Calculated properties

Crystal	System	Method	Remark	(+1/0) charge transition level above the VBM of 4H-SiC [eV]	(0/-1) charge transition level above the VBM of 4H-SiC [eV]
a regular C-C bond with added N near the interface of SiO2 on the polar faces of 4H-SiC (model 4)	1.1 Å into the 4H-SiC from interface 1, the Si face, (0001), of 4H-SiC against SiO2	TASK	one site in one model; the passivant doesn't stay bonded at the defect; the defect moves or rebonds away from this site; includes a wider rearrangement of the stack; the same calculation in HSE06 missed its lab check	1.27	2.27